Computed values

Crystal & Symmetry & System & Theory & Remark & Result \\
\hline
alpha-Al2O3 & R-3c & Mo on Al's site, charge +3 & r2SCAN + T-matrix & not checked against measurements; the defect's scattering is probably a little low; a charged defect's resonance can depend on the cell's size & lowest resonant phonon-scattering frequency, sharp or broad, from the scattering phase shifts 4.2 THz \\
the reaction CH3OH* → CH3* + OH* on Ir(211) precovered with 1.6 acac per nm² & - & 1.82 nm² cell, acac: acetylacetonate & RPBE//rev-vdW-DF2 & the layer has a lower arrangement that the search missed; the barrier may be too high, as the path starts above the reactants' lowest state; the search may have missed a lower arrangement of the layer & E$_{a}$ from the adsorbed reactant 1.61 eV; E$_{TS}$ − E(separately adsorbed products) 2.50 eV; energy of the activated complex relative to the reactant in the gas phase 1.37 eV \\
Ga$_{2}$O$_{3}$ with an amorphous structure & - & Ga atom (bonded to 4 O; 2.50 Å from the defect) at interstitial H (charge +1; as a hydroxyl; nearest metals Ga at 2.4 Å, Ga at 2.4 Å, Ga at 2.5 Å, Ga at 2.5 Å and Ga at 2.6 Å) & LAK on r2SCAN geometries & such values missed their lab check; a learned potential made the glass & quadrupole interaction constant C_Q of the ⁷¹Ga nucleus -15.2 MHz \\
amorphous HfO$_{2}$ with a surface OH density of 6.7 nm⁻² & - & surface O atom (bonded to Hf, and to Si of the adsorbate; accepting an H bond from O; 1.0 Å below the adsorbate-free surface's top heavy atom) beside reacted SiI4 (split into I3Si (on O) and I (on Hf)), surface concentration Γ = 0.84 nm⁻² & r2SCAN on r2SCAN+rVV10 geometries & one small patch, and a learned potential made the glass; other products may be lower & atoms-in-molecules (AIM) charge on O in the ground state -1.51 e; final-state Bader charge of O, including the core-hole charge -0.89 e \\
bare Ru(0001) & - & band of the wag of H bonded to B and Ru (the lower in wavenumber of 2 such; one mode per cell) at the reacting site after the step BH3 → BH2* + H*, 1.0 nm² cell & rev-vdW-DF2 & not checked against measurements; the product may have lower forms & absolute IR intensity A per cell (E-field perpendicular to the surface) 0.0 km/mol \\
additional S atom in a-TiN & - & in one cell, at the highest saddle of the easiest endless path, with nearby atoms Ti 2.22, Ti 2.25, Ti 2.32, Ti 2.39, Ti 2.47 Å away, without zero-point energy & PBEsol on rescaled r2SCAN geometries & not checked against measurements; a site's energy may be too low, if the glass itself settled; a most stable site has a host atom moved to another place, and a lower one may have been missed; an unconverged hop may be higher; for H in metallic glasses such barriers are mostly above the measured ones; a learned potential made the glass & diffusion barrier 4.71 eV \\
non-crystalline In–Ga–Zn oxide with [In]:[Ga]:[Zn] = 2:1:3 & - & Zn atom (bonded to 5 O; to 4 O without the defect; 3.44 Å from the defect) at interstitial H (charge -1; as H on metal; nearest metals Ga at 1.6 Å, In at 1.9 Å, Zn at 2.7 Å, Zn at 3.0 Å and Ga at 3.2 Å) & HSE06 on r2SCAN geometries & such values missed their lab check; a learned potential made the glass; usually not the lowest form at this charge & electric quadrupole interaction constant C_Q(⁶⁷Zn) 14.0 MHz \\
Hf$_{0.25}$Zr$_{0.75}$O$_{2}$ (Pca2₁) doped with Si at 6.25% of the cation sublattice & - & unstressed, one Zr$_{23}$Hf$_{7}$Si$_{2}$O$_{64}$ SQS, +P to −P along the lowest unconstrained path located, 32 f.u. switched & r2SCAN+rVV10 & a more distorted form of the stress-free polar phase is lower & V$_{TS}$ per cation 33.61 Å^3; calculated band gap (at the transition state) 4.4 eV \\
otherwise H-passivated Ge(001)-2×1 surface & - & reaction B(C2H5)2* → BH(C2H5)* + C2H4(g) (β-hydride elimination; the group's β H atom goes to the B atom that bore the alkyl) at the two atoms of one dimer (Ge-B(C2H5)2 and Ge-H), 2.56 nm² surface cell & rev-vdW-DF2//r2SCAN+rVV10 & not checked against measurements & reaction energy with products at infinite separation 1.58 eV \\
Janus monolayer Si$_{2}$SeTe of SnS type with Si–Se in the top sublayer and Si–Te in the bottom sublayer & - & zero polar displacement, clamped to the polar-phase cell & r2SCAN+rVV10 & not checked against measurements; the gap closes away from the polar form, so it's sensitive to the k-mesh & relative energy (polar phase set to zero) 406.57 meV per 4-atom cell \\
non-crystalline In–Ga–Zn oxide with [In]:[Ga]:[Zn] = 1:2:1 & - & O atom (bonded to 2 In, 1 Ga and 1 Zn; to 2 In and 1 Ga without the defect; 2.64 Å from the defect) at interstitial H (charge -1; as H on metal; nearest metals In at 1.7 Å, Ga at 2.5 Å, Ga at 3.1 Å, Ga at 3.1 Å and In at 3.2 Å) & LAK on r2SCAN geometries & such values missed their lab check; a learned potential made the glass; usually not the lowest form at this charge & ¹⁷O quadrupole coupling constant (C_Q) 3.79 MHz \\
B at the coincidence interface of Cu(111) with Al-terminated α-Al2O3(0001) & - & most stable interstitial site, one solute atom per 0.72 nm², matched at 13:4 surface cells, rotated by 13.9°, Al2O3 strained by -4.2% and -4.2% & r²SCAN & not checked against measurements; an idealized interface, with no sites tried inside the Al2O3; the cell's two interfaces act on each other across the thin layer; a lower, rearranged form isn't counted & segregation energy relative to an interstitial site in bulk Cu (negative = favorable segregation) -0.95 eV \\
chlorine-terminated silicon (111) with one Si-Cl bond per top-layer atom & - & etch step (*Si)3SiCl + H2O(g) → (*Si)2SiCl(OH) + *SiH (H2O breaking the Si-Si back bond), 1.15 nm² surface cell & r2SCAN+rVV10 & its k-points omit Γ, so the gap may be too wide & highest occupied orbital energy of the initial slab on the absolute vacuum scale -6.03 eV; pre-reaction lowest unoccupied energy level of the slab with respect to vacuum -4.71 eV \\
substitutional In atom in the top layer of Mo(111) & - & - & rev-vdW-DF2 & this method missed its lab check on pure metals & substitutional incorporation energy (In source: gaseous InH$_{3}$ minus 3/2 H$_{2}$, Mo sink: crystalline Mo) -3.44 eV; segregation energy relative to the equivalent site 5.2 Å below the surface (negative if this site is favored) -2.80 eV \\
gallium arsenide & - & (Si$_{\mathrm{Ga}}$ + V$_{\mathrm{Ga}}$) complex, net charge 0, spin quantum number 1, approx. C1 local symmetry & DD-PBE0 on HSE06 geometries & the ground state is unsure & net spin magnetization summed over all As sites 1.71 electrons; net spin magnetization summed over all Ga sites 0.28 electrons; net spin magnetization summed over all Si sites 0.01 electrons \\
non-crystalline In–Ga–Zn oxide with [In]:[Ga]:[Zn] = 1:4:1 & - & Ga atom (neighbours O at 1.87, 1.88 and 1.90 Å; H at 1.59 Å; nearest metal In at 2.97 Å; 1.54 Å from the defect) at an O vacancy holding one H (charge -1; as H on metal; the missing O was bonded to 3 Ga; nearest metals Ga at 1.5 Å, Ga at 2.1 Å, Ga at 2.4 Å, Ga at 3.7 Å and Ga at 3.8 Å) & LAK ΔSCF on r2SCAN geometries & not checked against measurements; a learned potential made the glass; metals trap two of the electrons, and in HSE06 such forms are almost never as stable as charge +1; without the cell's charged background, about 0.2 eV higher per unit of positive charge & Ga 2p XPS binding energy shift vs. the mean over Ga atoms in the defect-free film -0.24 eV \\
α-cristobalite SiO2(101) with 2.4 OSiMe3 and 2.4 OH per nm² & - & band of the C-H stretch of CH3 bonded to Si (one mode per cell) at the reacting site after the step O-H* + HfCl4 → O-HfCl3* + HCl, 1.6 nm² cell & GGA-PBEsol & one of several forms of this termination; the product may have lower forms & average length of the stretching bonds 1.104 Å \\
gallium nitride & - & (Mn$_{\mathrm{Ga}}$ + V$_{\mathrm{N}}$) complex, charge +1, spin 2, about Cs symmetry, nucleus: N with 1 Mn at 1.93 Å and 3 Ga at 1.98 Å, 1.93 Å from the atom with the most spin & DD-PBE0 on HSE06 geometries & - & isotropic ¹⁴N hfcc -2.84 MHz; axial part b of the ¹⁴N hyperfine interaction (A∥ = a$_{iso}$ + 2b) -1.61 MHz; e²Qq/h (¹⁴N) 1.09 MHz; atomic spin population (Voronoi partitioning) -0.064 electrons \\
low-density a-InGaZnO$_{4}$ (ρ = 5.24 g/cm³) & - & Ga atom (bonded to 4 O; 2.92 Å from the defect) at interstitial H (charge -1; as a hydroxyl; nearest metals Zn at 2.5 Å, Zn at 2.6 Å, In at 2.8 Å, Ga at 2.9 Å and Zn at 3.1 Å) & HSE06 on r2SCAN geometries & such values missed their lab check; a learned potential made the glass; the structure isn't a minimum in HSE06; metals trap two of the electrons, and in HSE06 such forms are almost never as stable as charge +1 & quadrupole interaction constant C_Q of the ⁷¹Ga nucleus 25.7 MHz \\
aluminum nitride & - & Sr$_{\mathrm{Al}}$, charge +1, spin 1, about Cs symmetry, nucleus: Al with 4 N at 1.85 to 1.90 Å, 1.9 Å from the atom with the most spin, mean of 4 alike & r2SCAN on HSE06 geometries & the isotropic part lacks core polarization & ²⁷Al isotropic hyperfine coupling constant -12.4 MHz; axial part b of the aluminum-27 hyperfine interaction (A∥ = A$_{iso}$ + 2b) 0.26 MHz \\
a Si vacancy near the interface of HfO2/SiO2 on Si(001) & - & 3.0 Å into the Si from interface 1, the upper (001) face of Si against SiO2, at a site bonded to 4 Si & HSE & one site in one model & spin-only total magnetic moment of the supercell, charge state -1 1 μ_B; shortest Si–Si internuclear distance across the vacancy with defect charge q = -1 2.67 Å; peak single-atom spin from Hirshfeld population analysis, on Si, in the -1 charge state 0.45 μ_B \\
the reaction Zr(Cp)* → Zr(cyclo[CCHCHCHCH])* + H* on Al-terminated D023-ZrAl3(110) & - & - & rev-vdW-DF2 & this method missed its lab check & E$_{a}$ from the adsorbed reactant 1.76 eV \\
h-boron nitride & - & (C$_{\mathrm{B}}$ + V$_{\mathrm{B}}$) complex, at the measured lattice, charge 0, spin 1, about Cs symmetry, nucleus: N with 2 B at 1.40 Å, with the most spin & HSE & not fully relaxed & ¹⁴N A-tensor eigenvalue of smallest magnitude 23.6 MHz; intermediate-magnitude principal value of the ¹⁴N hyperfine tensor 25.5 MHz; largest-magnitude principal value of the ¹⁴N hyperfine tensor 83.2 MHz; core spin-polarisation contribution to the ¹⁴N Fermi contact term -19.4 MHz \\
SnS-type PbGeSSe monolayer in which Ge and S sit on the upper side and Pb and Se on the lower side & - & polar distortion along zigzag, clamped to the polar-phase lattice constants & GGA-PBEsol & not checked against measurements & relative energy (polar phase set to zero) 178.48 meV per 4-atom cell \\
amorphous In-Ga-Zn oxide (In:Ga:Zn = 1:1:4) & - & O atom (bonded to 1 Ga and 2 Zn; 3.72 Å from the defect) at interstitial H (charge -1; as a hydroxyl; nearest metals Ga at 2.5 Å, Zn at 2.6 Å, Zn at 2.6 Å, Zn at 2.9 Å and Ga at 2.9 Å) & r²SCAN & such values missed their lab check; a learned potential made the glass; it may ionize in a larger cell; metals trap two of the electrons, and in HSE06 such forms are almost never as stable as charge +1 & ¹⁷O quadrupole coupling constant (C_Q) 4.24 MHz; electric-field-gradient (EFG) asymmetry η 0.44 \\
C-type yttrium oxide & - & (Zr$_{\mathrm{Y}}$ + Zr$_{\mathrm{Y}}$) complex, charge 0, on the Y site with 6 O at 2.25 to 2.33 Å, atom: Zr with 6 O at 2.11 to 2.43 Å, part of the defect & r2SCAN ΔSCF & such values missed their lab check, which had only other elements & Zr 3d core-level shift with respect to Zr_Y in the +1 charge state -1.41 eV; initial-state contribution to the Zr 3d core-level shift relative to substitutional Zr on the Y site in charge state +1 -0.69 eV; final-state contribution to the Zr 3d core-level shift relative to Zr on the Y site in charge state +1 -0.72 eV \\
hexagonal pentatitanium trisilicide & P6$_{3}$/mcm & In$_{\mathrm{Si}}$ & PBEsol on r2SCAN geometries & not checked against measurements & heat of solution of indium (references: bulk In and bulk Si) 2.36 eV \\
clean AlAs(110) surface & - & reaction SbH3(g) → SbH2* + H* (dissociative adsorption; SbH2 goes to the Al atom and H to the As atom) at two bonded surface atoms (bare Al and bare As), 1.36 nm² supercell & r2SCAN+rVV10 & its k-points omit Γ, so the gap may be too wide & top of the slab's occupied states referenced to vacuum before the step -5.81 eV; lowest unoccupied energy level of the starting slab with respect to vacuum -3.96 eV \\
α-In$_{2}$Se$_{3}$-type monolayer of GaInSe$_{3}$ (Se-Ga-Se-In-Se from the bottom) & - & polar form: 4-fold metal down, uniform switching, fixed cell, starting 4-fold down and 6-fold up, s = path length over all atoms & r2SCAN+rVV10 & not checked against measurements & electric potential of the vacuum above relative to the vacuum below at s = 0.33 Å -1.40 V; electric potential of the vacuum above relative to the vacuum below at s = 0.67 Å -1.33 V; electric potential of the vacuum above relative to the vacuum below at s = 1 Å -1.24 V; electric potential of the vacuum above relative to the vacuum below at s = 1.34 Å -1.11 V; electric potential of the vacuum above relative to the vacuum below at s = 1.68 Å -0.92 V; electric potential of the vacuum above relative to the vacuum below at s = 1.97 Å -0.72 V \\
[Ru(SO$_{4}$)$_{2}$(H$_{2}$O)$_{4}$]²⁻(aq) & - & octahedral, singlet, ligand bound by 2 sulfuryl O; ligand, in any protonation state: sulfate & B3LYP-D4/C-PCM with 12 explicit outer waters & - & mean Ru–O(sulfuryl) bond length 2.128 Å; average Ru–O$_{w}$ bond distance 2.152 Å; number of hydrogen bonds accepted from the solute by outer-shell water molecules 4; count of accepted hydrogen bonds from outer-sphere water 11 \\
HZO & Pc & (Al$_{\mathrm{Hf}}$ + Y$_{\mathrm{Hf}}$) complex, polar orthorhombic phase, Hf and Zr in alternate (001) planes, charge -2, atom: Y with 7 O at 2.16 to 2.45 Å, part of the defect & r²SCAN & - & QTAIM atomic charge of Y in the ground state 2.23 e \\
bilayer of GaSe-type GaInS2 (S-In-Ga-S from the bottom) on SnSe2 in AbC CbbC stacking & - & site letters run upward, cations lowercase and anions uppercase, layers constrained to equal in-plane lattice constants & optB86b-vdW & not checked against measurements; sensitive to the choice of valence shells & energy relative to AbC AccA stacking 74.61 meV per unit cell; van der Waals gap (distance between facing atomic planes) 3.675 Å \\